Simulation summary

Ca5Ta4O15 (space group #165)
functional: r2SCAN
DOS effective mass md* of the conduction band: 1.7 mₑ
effective density of states at the conduction band edge at room temperature: 5.3e+19 cm⁻³
energy of the next conduction band above the lowest one: 0.00 eV
hole effective mass: 9.4 mₑ
density of states effective mass of holes: 17 mₑ
effective DOS Nv (T = 300 K): 1.8e+21 cm⁻³

C9H10ClNO3 (space group #9)
functional: r²SCAN+rVV10
DOS effective mass md* of the conduction band: 3.5 mₑ
effective density of states at the conduction band edge at room temperature: 1.6e+20 cm⁻³
energy of the next conduction band above the lowest one: 0.09 eV
hole effective mass: 5.9 mₑ
density of states effective mass of holes: 7.1 mₑ
effective DOS Nv (T = 300 K): 4.7e+20 cm⁻³

KLiO (space group #62)
functional: r2SCAN
DOS effective mass md* of the conduction band: 0.49 mₑ
effective density of states at the conduction band edge at room temperature: 8.5e+18 cm⁻³
energy of the next conduction band above the lowest one: 1.92 eV
hole effective mass: 11 mₑ
density of states effective mass of holes: 19 mₑ
effective DOS Nv (T = 300 K): 2.1e+21 cm⁻³

C15H13NO5S (space group P-1)
functional: r²SCAN+rVV10
DOS effective mass md* of the conduction band: 6.1 mₑ
effective density of states at the conduction band edge at room temperature: 3.8e+20 cm⁻³
energy of the next conduction band above the lowest one: 0.18 eV
hole effective mass: 6.1 mₑ
density of states effective mass of holes: 6.9 mₑ
effective DOS Nv (T = 300 K): 4.6e+20 cm⁻³

K2CdGe2O6 (space group #20)
functional: r2SCAN
DOS effective mass md* of the conduction band: 0.43 mₑ
effective density of states at the conduction band edge at room temperature: 7e+18 cm⁻³
energy of the next conduction band above the lowest one: 1.26 eV
hole effective mass: 3.3 mₑ
density of states effective mass of holes: 3.2 mₑ
effective DOS Nv (T = 300 K): 1.4e+20 cm⁻³

3R-silver chromite
functional: r²SCAN+U
DOS effective mass md* of the conduction band: 1.2 mₑ
effective density of states at the conduction band edge at room temperature: 3.3e+19 cm⁻³
ΔE to next CB (same spin): 0.64 eV
hole effective mass: 4.3 mₑ
density of states effective mass of holes: 14 mₑ
effective DOS Nv (T = 300 K): 1.3e+21 cm⁻³

Li3Sr2USe6 (space group #12)
functional: r²SCAN+rVV10
DOS effective mass md* of the conduction band: 13 mₑ
effective density of states at the conduction band edge at room temperature: 1.2e+21 cm⁻³
ΔE to next CB (same spin): 0.00 eV
density of states effective mass of holes: 24 mₑ
effective DOS Nv (T = 300 K): 2.9e+21 cm⁻³
valence-band separation Ev1 − Ev2 within the VBM spin channel: 0.10 eV

NaLiSe (space group Pnma)
functional: r2SCAN
DOS effective mass md* of the conduction band: 0.26 mₑ
effective density of states at the conduction band edge at room temperature: 3.4e+18 cm⁻³
energy of the next conduction band above the lowest one: 1.37 eV
hole effective mass: 1.2 mₑ
density of states effective mass of holes: 1.9 mₑ
effective DOS Nv (T = 300 K): 6.4e+19 cm⁻³

CsUNbO6 (space group #14)
functional: r2SCAN
DOS effective mass md* of the conduction band: 23 mₑ
effective density of states at the conduction band edge at room temperature: 2.7e+21 cm⁻³
energy of the next conduction band above the lowest one: 0.00 eV
hole effective mass: 11 mₑ
density of states effective mass of holes: 12 mₑ
effective DOS Nv (T = 300 K): 1e+21 cm⁻³

antifluorite potassium hexabromorhenate (space group #225)
functional: r²SCAN+rVV10
DOS effective mass md* of the conduction band: 2.3 mₑ
effective density of states at the conduction band edge at room temperature: 8.8e+19 cm⁻³
ΔE to next CB (same spin): 0.19 eV
hole effective mass: 1.7 mₑ
density of states effective mass of holes: 2.8 mₑ
effective DOS Nv (T = 300 K): 1.2e+20 cm⁻³

ordered Rb0.5Li0.5BBr4 (space group #148)
functional: r²SCAN+rVV10
DOS effective mass md* of the conduction band: 5.9 mₑ
effective density of states at the conduction band edge at room temperature: 3.6e+20 cm⁻³
energy of the next conduction band above the lowest one: 0.00 eV
hole effective mass: 4.6 mₑ
density of states effective mass of holes: 12 mₑ
effective DOS Nv (T = 300 K): 1.1e+21 cm⁻³

ordered LiTa0.5Nb0.5Se2 (space group #187)
functional: r2SCAN
DOS effective mass md* of the conduction band: 1.9 mₑ
effective density of states at the conduction band edge at room temperature: 6.5e+19 cm⁻³
energy of the next conduction band above the lowest one: 0.53 eV
hole effective mass: 0.70 mₑ
density of states effective mass of holes: 0.68 mₑ
effective DOS Nv (T = 300 K): 1.4e+19 cm⁻³

ScInSnF6 (space group #156)
functional: r²SCAN+rVV10
DOS effective mass md* of the conduction band: 1.7 mₑ
effective density of states at the conduction band edge at room temperature: 5.6e+19 cm⁻³
energy of the next conduction band above the lowest one: 0.46 eV
hole effective mass: 6.2 mₑ
density of states effective mass of holes: 7.9 mₑ
effective DOS Nv (T = 300 K): 5.6e+20 cm⁻³

Cs2Cd3Te4 (space group #72)
functional: r²SCAN+rVV10
DOS effective mass md* of the conduction band: 0.21 mₑ
effective density of states at the conduction band edge at room temperature: 2.5e+18 cm⁻³
energy of the next conduction band above the lowest one: 0.24 eV
hole effective mass: 0.77 mₑ
density of states effective mass of holes: 1.1 mₑ
effective DOS Nv (T = 300 K): 2.8e+19 cm⁻³

ordered Rb0.5Na0.5AlCl4 (space group #148)
functional: r²SCAN+rVV10
DOS effective mass md* of the conduction band: 0.43 mₑ
effective density of states at the conduction band edge at room temperature: 7e+18 cm⁻³
energy of the next conduction band above the lowest one: 1.32 eV
hole effective mass: 10 mₑ
density of states effective mass of holes: 19 mₑ
effective DOS Nv (T = 300 K): 2e+21 cm⁻³

KCO (space group I4/mmm)
functional: r2SCAN
DOS effective mass md* of the conduction band: 0.73 mₑ
effective density of states at the conduction band edge at room temperature: 1.6e+19 cm⁻³
energy of the next conduction band above the lowest one: 1.92 eV
hole effective mass: 2.8 mₑ
density of states effective mass of holes: 11 mₑ
effective DOS Nv (T = 300 K): 9.5e+20 cm⁻³

In5Se5Br (space group #31)
functional: r²SCAN+rVV10
DOS effective mass md* of the conduction band: 1.3 mₑ
effective density of states at the conduction band edge at room temperature: 3.6e+19 cm⁻³
energy of the next conduction band above the lowest one: 0.00 eV
hole effective mass: 0.79 mₑ
density of states effective mass of holes: 1.2 mₑ
effective DOS Nv (T = 300 K): 3.3e+19 cm⁻³

Li4Sr3Si2N6 (space group C2/m)
functional: r2SCAN
DOS effective mass md* of the conduction band: 1.3 mₑ
effective density of states at the conduction band edge at room temperature: 3.9e+19 cm⁻³
energy of the next conduction band above the lowest one: 0.90 eV
hole effective mass: 0.92 mₑ
density of states effective mass of holes: 2.3 mₑ
effective DOS Nv (T = 300 K): 8.7e+19 cm⁻³

Fr3Y(AsO4)2 (space group #164)
functional: r2SCAN
DOS effective mass md* of the conduction band: 0.37 mₑ
effective density of states at the conduction band edge at room temperature: 5.7e+18 cm⁻³
energy of the next conduction band above the lowest one: 1.35 eV
hole effective mass: 6.4 mₑ
density of states effective mass of holes: 12 mₑ
effective DOS Nv (T = 300 K): 1e+21 cm⁻³

Mn2VO4 (space group #8)
functional: r²SCAN+U
DOS effective mass md* of the conduction band: 3.3 mₑ
effective density of states at the conduction band edge at room temperature: 1.5e+20 cm⁻³
ΔE to next CB (same spin): 0.34 eV
energy separation to the opposite-spin conduction band minimum: 1.81 eV
hole effective mass: 4.3 mₑ
density of states effective mass of holes: 3.0 mₑ

Mg(ClO4)2·4H2O (space group #12)
functional: r²SCAN+rVV10
DOS effective mass md* of the conduction band: 0.57 mₑ
effective density of states at the conduction band edge at room temperature: 1.1e+19 cm⁻³
energy of the next conduction band above the lowest one: 1.49 eV
hole effective mass: 6.2 mₑ
density of states effective mass of holes: 5.6 mₑ
effective DOS Nv (T = 300 K): 3.4e+20 cm⁻³

Li3IrH6 (space group Pnma)
functional: r2SCAN
DOS effective mass md* of the conduction band: 0.86 mₑ
effective density of states at the conduction band edge at room temperature: 2e+19 cm⁻³
energy of the next conduction band above the lowest one: 0.06 eV
hole effective mass: 6.2 mₑ
density of states effective mass of holes: 5.2 mₑ
effective DOS Nv (T = 300 K): 3e+20 cm⁻³

FrTbTe2 (space group #166)
functional: r²SCAN+rVV10
DOS effective mass md* of the conduction band: 1.2 mₑ
effective density of states at the conduction band edge at room temperature: 3.1e+19 cm⁻³
energy of the next conduction band above the lowest one: 1.78 eV
hole effective mass: 0.55 mₑ
density of states effective mass of holes: 1.2 mₑ
effective DOS Nv (T = 300 K): 3.2e+19 cm⁻³

NdCrO4Cl (space group C2/m)
functional: r2SCAN
DOS effective mass md* of the conduction band: 2.7 mₑ
effective density of states at the conduction band edge at room temperature: 1.1e+20 cm⁻³
energy of the next conduction band above the lowest one: 0.09 eV
hole effective mass: 1.7 mₑ
density of states effective mass of holes: 9.3 mₑ
effective DOS Nv (T = 300 K): 7.2e+20 cm⁻³

K2Zr(IO3)6 (space group #148)
functional: r2SCAN
DOS effective mass md* of the conduction band: 4.1 mₑ
effective density of states at the conduction band edge at room temperature: 2.1e+20 cm⁻³
energy of the next conduction band above the lowest one: 0.07 eV
hole effective mass: 4.2 mₑ
density of states effective mass of holes: 4.3 mₑ
effective DOS Nv (T = 300 K): 2.3e+20 cm⁻³

MnGaIrO6 (space group #15)
functional: r²SCAN+U
DOS effective mass md* of the conduction band: 1.5 mₑ
effective density of states at the conduction band edge at room temperature: 4.6e+19 cm⁻³
ΔE to next CB (same spin): 0.26 eV
hole effective mass: 1.6 mₑ
density of states effective mass of holes: 1.5 mₑ
effective DOS Nv (T = 300 K): 4.7e+19 cm⁻³

KLiAgF6 (space group #5)
functional: r2SCAN
DOS effective mass md* of the conduction band: 13 mₑ
effective density of states at the conduction band edge at room temperature: 1.2e+21 cm⁻³
energy separation to the opposite-spin conduction band minimum: 0.29 eV
hole effective mass: 21 mₑ
density of states effective mass of holes: 11 mₑ
effective DOS Nv (T = 300 K): 9.6e+20 cm⁻³

Ca2LaCu2GaO7 (space group Ima2)
functional: r2SCAN
DOS effective mass md* of the conduction band: 1.5 mₑ
effective density of states at the conduction band edge at room temperature: 4.8e+19 cm⁻³
ΔE to next CB (same spin): 0.00 eV
hole effective mass: 0.68 mₑ
density of states effective mass of holes: 2.2 mₑ
effective DOS Nv (T = 300 K): 7.9e+19 cm⁻³

Rb2Ga4O7 (space group #162)
functional: r2SCAN
DOS effective mass md* of the conduction band: 0.30 mₑ
effective density of states at the conduction band edge at room temperature: 4.1e+18 cm⁻³
energy of the next conduction band above the lowest one: 3.22 eV
hole effective mass: 2.8 mₑ
density of states effective mass of holes: 15 mₑ
effective DOS Nv (T = 300 K): 1.4e+21 cm⁻³

HoAgS2 (space group P43212)
functional: r2SCAN
DOS effective mass md* of the conduction band: 0.66 mₑ
effective density of states at the conduction band edge at room temperature: 1.3e+19 cm⁻³
energy of the next conduction band above the lowest one: 0.00 eV
hole effective mass: 1.2 mₑ
density of states effective mass of holes: 2.9 mₑ
effective DOS Nv (T = 300 K): 1.2e+20 cm⁻³

Mg3Ti9O20 (space group #1)
functional: r²SCAN+U
DOS effective mass md* of the conduction band: 4.9 mₑ
effective density of states at the conduction band edge at room temperature: 2.7e+20 cm⁻³
ΔE to next CB (same spin): 0.04 eV
energy separation to the opposite-spin conduction band minimum: 0.04 eV
hole effective mass: 35 mₑ
density of states effective mass of holes: 7.8 mₑ

Sr3UO6 (space group P21/c)
functional: r2SCAN
DOS effective mass md* of the conduction band: 33 mₑ
effective density of states at the conduction band edge at room temperature: 4.8e+21 cm⁻³
energy of the next conduction band above the lowest one: 0.00 eV
hole effective mass: 2.9 mₑ
density of states effective mass of holes: 3.0 mₑ
effective DOS Nv (T = 300 K): 1.3e+20 cm⁻³